Calculated properties

reaction Si(CH3)2(OCH(CH2N(CH3)2)(CH3))* → Si(CH3)(OCH(CH2N(CH3)2)(CH3))* + CH3* on Cu(111)
functional: harmonic transition-state theory on RPBE//rev-vdW-DF2
log10(kf/s⁻¹) at 200 °C: 2.4
log10(kf/s⁻¹) at 300 °C: 4.4
log10(kf/s⁻¹) at 400 °C: 5.8
lg(k_rev/s⁻¹) at 300 °C, site-normalised, unit coverages: 10.0

surface reaction CH2C(O)O* + O* ⟶ CHC(O)O* + OH* on the Mo(110) slab
functional: harmonic transition-state theory on rev-vdW-DF2
remark: this method missed its lab check on barriers
base-10 logarithm of the per-site forward rate constant in s⁻¹ at 200 °C and unit coverages: -2.9
base-10 logarithm of the per-site forward rate constant in s⁻¹ at 300 °C and unit coverages: -0.1
base-10 logarithm of the per-site forward rate constant in s⁻¹ at 400 °C and unit coverages: 1.8
lg(k_rev/s⁻¹) at 300 °C, site-normalised, unit coverages: 8.8

Si(001)/nitrided SiO2/HfO2 stack, O atom (bonded to 2 Si at 1.65 to 1.69 Å with an angle of 153°; 2.8 Å from the defect's centre; 1.0 Å into the amorphous SiO2 from the Si/SiO2 interface at the channel's upper face) at a Si dangling bond (backed by three Si) (charge +1; 1.3 Å into the Si from the Si/SiO2 interface at the channel's upper face) in a stack
functional: HSE06 ΔSCF
remark: atoms' shifts narrowly missed their lab check; one small model of the interface
O 1s CLS vs. the average BE in the interior of the defect-free a-SiO2 layer atop the channel: -0.27 eV

Pca2_1 ZrO2 (110) slab in vacuum (5 cation layers), bulk P ∥ c, clean slab
functional: r²SCAN+rVV10
remark: not checked against measurements; the k-mesh can miss a band edge
electron affinity (EA) from the bulk conduction band minimum, higher-vacuum-level face: 1.85 eV
electron affinity E_vac − EC (bulk EC, lower of the two faces' vacuum levels): 1.72 eV

unsupported w-GaN(10-10) film (P6_3mc, 6 cation layers), uncapped, biaxial strain: +2%
functional: r²SCAN+rVV10
remark: not checked against measurements
bond length averaged over cation layer 1 as counted from each of the two surfaces: 1.900 angstrom
bond length averaged over cation layer 2 as counted from each of the two surfaces: 1.956 angstrom
bond length averaged over cation layer 3 as counted from each of the two surfaces: 1.967 angstrom

low-density amorphous structure of InGaZnO4 at 4.75 grams per cubic centimetre, Zn atom (bonded to 4 O at 1.95 to 2.07 Å), non-defective cell, melt-quench realization 3
functional: r²SCAN with semicore states
remark: such values missed their lab check; a learned potential made the glass
QCC C_Q for Zn-67: 19.3 MHz

amorphous indium-zinc oxide (1:1 In:Zn), Zn atom (bonded to 4 O at 1.91 to 2.03 Å) (the 3rd highest in coupling of 3 such), non-defective cell, melt-quench realization 1
functional: r²SCAN with semicore states
remark: such values missed their lab check; a learned potential made the glass
QCC C_Q for Zn-67: -18.0 MHz

gas-phase EI fragmentation pathway MoF(OH) + e⁻ → Mo(OH) + F⁺ + 2e⁻
functional: B2GP-PLYP-D3(BJ)//ωB97X-D3(BJ)
remark: not checked against measurements
thermochemical threshold at 0 K: 22.80 eV

α-germanium, Al_Ge-P_Ge, at the measured lattice, charge 0, atom: Ge with 3 Ge at 2.44 to 2.45 Å and 1 Al at 2.45 Å, 2.5 Å from the defect
functional: HSE06 ΔSCF on r²SCAN geometries
remark: such values missed their lab check; one k-point can split like atoms by about 0.3 eV
ΔEB(Ge 2p) relative to the perfect crystal: -0.38 eV

gas-phase dissociative ionization e⁻ + GaMeBr → GaMe + Br⁺ + 2 e⁻
functional: r²SCAN-D4//ωB97X-D3(BJ)
remark: not checked against measurements
thermochemical threshold at 0 K: 14.46 eV

O vacancy with extra NH, near the a-Al2O3/a-InGaZnO4 interface, 6.4 Å from interface 1 on the amorphous InGaZnO4 side
functional: HSE06 hybrid DFT
remark: one site in one model; the passivant doesn't stay bonded at the defect; this method missed its lab check
Fermi contact coupling of 17O at the atom carrying the most spin, charge state +3: -46.2 MHz

elementary step CH2CH* + * → CH2C* + H* on TaSi2(10-12) with Si termination
functional: r²SCAN+rVV10//rev-vdW-DF2
remark: not checked against measurements
ΔrE for separately adsorbed species: -0.03 eV

one Sb atom on free-standing monolayer 1H-MoS2 with two neighbouring S vacancies in the upper face, where it lands from above, in a periodic sheet of 79 atoms
functional: r²SCAN+rVV10
HOMO energy relative to the vacuum level on the atom's side: -5.97 eV
lowest unoccupied level relative to vacuum on the atom side: -5.59 eV

aqueous cleavage of the Si-H bond of SiH-H on an edge of a ten-atom cage cut from silicon and capped with H, as on a (100) face (a cluster model of silicon) by water, +3 explicit H2O, pure H2O, direct, no adduct
functional: ωB97M-V/C-PCM//B3LYP-D4
remark: this method missed its lab check; the change with temperature is unreliable
log10 of the Eyring rate constant per bond (s⁻¹) in pure water at 80 °C: -10.0
log10 of the Eyring rate constant per bond (s⁻¹) in pure water at 160 °C: -7.4

Si3N4/Al0.25Ga0.75N stack with interfaces on the polar Al0.25Ga0.75N faces, interstitial H (charge +1; 1.5 Å into the amorphous Si3N4 from the interface at the metal face (0001) of Al0.25Ga0.75N; nearest its centre are H at 0.0 Å, N at 1.0 Å and Si at 2.3 Å) in a stack
functional: PBEsol on HSE06 geometries
remark: atoms' shifts narrowly missed their lab check; one small model of the interface
defect-induced initial-state N 1s core-level shift for one atom 1.0 Å from the defect center: 2.34 eV
defect-induced initial-state Si 2p core-level shift for one atom 2.3 Å from the defect center: 0.92 eV
defect-induced initial-state Si 2p core-level shift for one atom 2.4 Å from the defect center: 0.87 eV
defect-induced initial-state Ga 2p core-level shift for one atom 2.5 Å from the defect center: 0.80 eV
defect-induced initial-state N 1s core-level shift for one atom 2.5 Å from the defect center: 0.50 eV
defect-induced initial-state N 1s core-level shift for one atom 2.7 Å from the defect center: 0.62 eV

non-crystalline SiO2 of normal mass density from a bond-switching simulation, reaction Si-O + H2O → Si-OH + H-O of one molecule with one Si-O bond, scission of a representative 1.61 Å bond, with 4 O around the attacked silicon and 2 Si subtending 166° at the leaving oxygen
functional: r²SCAN+rVV10
remark: the glass is a bond-switching model; the highest of 2 saddles; rough, as the saddle's unstable mode wasn't resolved; the attacked bond doesn't fully break; a higher saddle may lie on the way
ZPE correction to the barrier measured from the separated reactants (free gas and empty glass): 0.08 eV

w-aluminum nitride, N_i-N_i, charge +2, atom: N with 2 N at 1.28 to 1.37 Å and 1 Al at 1.87 Å, part of the defect
functional: r2SCAN meta-GGA
QTAIM atomic charge of N in the ground state: -0.40 e
defect-induced change in the Bader charge on nitrogen: 2.00 e

reactant complex of the gas-phase reaction Al(CH3CH(CH3)O)(CH3)2 + Si(OOH)(OSiH3)3 → Al(OOSi(OSiH3)3)(CH3CH(CH3)O)(CH3) + CH4, singlet; second reactant: a molecular model of a hydroperoxide; surface modeled: silica
functional: ωB97X-D3(BJ)
interatomic distance R(Al-C) for the bond cleaved during the reaction: 1.96 angstrom
Mayer bond order for the aluminum–carbon bond that undergoes cleavage in the reaction: 1.12
interatomic distance R(H-O) for the bond cleaved during the reaction: 0.97 angstrom
Mayer bond order for the hydrogen–oxygen bond that undergoes cleavage in the reaction: 0.94
Al–O separation for the bond created by the reaction: 2.91 angstrom
aluminum-oxygen bond order from Mayer analysis for the bond that the reaction forms: 0.12

antipolar orthorhombic (Pbca) ZrO2 with Y on 6.25% of the cation sites, compensating vacancies on 1.56% of the O sites and uncompensated vacancies on 3.12% of the O sites, stress-free, one quasi-random Zr30Y2O61 cell
functional: r2SCAN meta-GGA
remark: not checked against measurements
theoretical E_gap (counting any defect levels): 1.3 eV

orthorhombic zirconium diphosphide [Pnma], at the r2SCAN equilibrium geometry, lattice constants ordered b < a < c
functional: r²SCAN + spin-orbit coupling + Boltzmann transport with a constant relaxation time
remark: the same calculation in r2SCAN missed its lab check on Hall coefficients for a constant mean free path; the mean Hall coefficient's sign depends on the scattering that is assumed; so anisotropic that a polycrystal's value can lie far from the mean
ordinary low-field Hall coefficient RH for B ∥ a at 295 K (negative for electrons): 25.3 ×10⁻¹⁰ m³/C
weak-field ordinary Hall coefficient at 295 K with the magnetic field along the b axis: -27.1 ×10⁻¹⁰ m³/C
295 K low-field ordinary Hall coefficient (B along c, electrons negative, holes positive): 5.09 ×10⁻¹⁰ m³/C
directional mean of the ordinary Hall coefficient for ωcτ ≪ 1 at 295 K (RH < 0 for electrons): 1.11 ×10⁻¹⁰ m³/C

polar orthorhombic (Pca21) HfO2 with Pr on 12.5% of the cation sites and compensating vacancies on 3.12% of the O sites, stress-free, one quasi-random Hf28Pr4O62 cell, single domain, axis 1 the long one and 3 along the polarization as counted from fluorite
functional: DFT-LDA
remark: not checked against measurements; the polar phase is strongly distorted
C11: 351 GPa
C22: 409 GPa
C33: 400 GPa
C23: 149 GPa
C13: 119 GPa
C12: 144 GPa

unsupported (100) nanosheet comprising 6 cationic layers of m-Hf0.5Zr0.5O2 (P21/c), hafnium planes alternating with zirconium planes, each surface carrying 1 NH in place of 1 O per 27 Å² cell
functional: one-shot HSE06 on r²SCAN+rVV10 orbitals and geometries
remark: not checked against measurements; sensitive to the arrangement of H
ionisation energy change ΔIE from the bare film (bulk band-edge reference, two-face average): -1.48 eV

Ta(NH)Cl4* → Ta(NH)Cl3* + Cl* on the N-terminated ε-TaN(10-11) surface
functional: harmonic transition-state theory on r²SCAN+rVV10//rev-vdW-DF2
remark: the same calculation in rev-vdW-DF2 missed its lab check on barriers; a bond is so stretched that an adsorbate may be little more than its pieces; the path may not begin at the reactant's pose
log10(kf/s⁻¹) at 200 °C: 11.7
log10(kf/s⁻¹) at 300 °C: 11.8
log10(kf/s⁻¹) at 400 °C: 11.9

pair of neutral Cr and Ir atoms in vacuum, lowest electronic state found, head-on collision, vs. center-of-mass energy
functional: scalar-relativistic LDA
remark: not checked against measurements
minimum interatomic separation R_min in a collision at 300 eV: 0.847 angstrom
minimum interatomic separation R_min in a collision at 1000 eV: 0.639 angstrom
minimum interatomic separation R_min in a collision at 3000 eV: 0.4603 angstrom

conversion of [Ni(H2O)6]²⁺ to dissolved [Ni(C6H4O2)(H2O)4] in water with uptake of one C6H4O2²⁻ and loss of 2 H2O, ligand, in any protonation state: catecholate
functional: r²SCAN-D4/SMD//B3LYP-D4 with 12 explicit outer waters
remark: the same calculation in ωB97M-V/SMD missed its lab check; the method's mean absolute error on like measurements is 1.9 log units
log10 of the complex formation constant at 25 °C: 15.2

amorphous phase of In-Ga-Zn-O with 4:1:1 cation stoichiometry, O atom (bonded to 1 In, 1 Ga and 1 Zn at 1.88 to 2.14 Å), non-defective cell, melt-quench realization 2
functional: r2SCAN meta-GGA
remark: such values missed their lab check; a learned potential made the glass
¹⁷O quadrupole coupling constant (C_Q): 3.88 MHz
ηQ: 0.31

dissociative attachment process e + SnCl3(NiPr2) → Cl⁻ + SnCl2(NiPr2) in the gas phase
functional: r²SCAN-D4//ωB97X-D3(BJ)
remark: not checked against measurements
thermochemical threshold at 0 K: -0.44 eV

antiperovskite InTi3C [Pm-3m], r2SCAN lattice parameters and atomic positions
functional: r2SCAN meta-GGA
ballistic conductance per unit area across the (001) plane: 0.467 ×10¹⁵ S/m²
ballistic conductance per unit area across the (110) plane: 0.441 ×10¹⁵ S/m²
ballistic conductance per unit area across the (111) plane: 0.439 ×10¹⁵ S/m²

cleavage of the Si–H bond in the SiGe cluster model Si(GeH3)(OH)2-H by aqueous F⁻, 1 M etchant, 3 more waters treated explicitly, associative channel, distinct from the lowest-lying path found
functional: PBE0-D3(BJ)/SMD//B3LYP-D4
remark: this method missed its lab check
overall free-energy barrier ΔG‡ (25 °C, largest climb from the reactants or any earlier minimum): 68.7 kJ mol⁻¹

Si(111) with every top Si atom bearing a single F, etch step (*Si)3Si• + SF6(g) → (*Si)3SiF + SF5(g) (the dangling bond taking F from SF6), surface area of 1.15 nm² per cell
functional: RPBE//r²SCAN+rVV10
remark: not checked against measurements
adsorption energy before reaction (negative if bound): 0.13 eV
energy of the separated products relative to the separated reactants: -1.64 eV
final-state energy before desorption, relative to the separated reactants: -1.59 eV
energy to desorb the gaseous product: -0.04 eV

cubic Laves phase Mo2Zr
functional: r2SCAN meta-GGA
a: 7.594 angstrom
experiment: a = 7.59 Å (MgCu2 type, as-cast alloy)

SiO2 on the polar faces of 4H-SiC (model 4), Si atom (bonded to 4 C at 1.78 to 1.92 Å; 1.8 Å from the defect's centre; 1.4 Å into the 4H-SiC from the interface at the C face (000-1) of 4H-SiC) at a C dangling bond (backed by three Si) (charge -1; 0.9 Å into the 4H-SiC from the interface at the C face (000-1) of 4H-SiC) in a stack
functional: r²SCAN ΔSCF on HSE06 geometries
remark: atoms' shifts narrowly missed their lab check; one small model of the interface; the frozen core made Si's shifts 12% too large in test molecules
Si 2p core-level shift relative to the same atom in the defect-free structure: -0.98 eV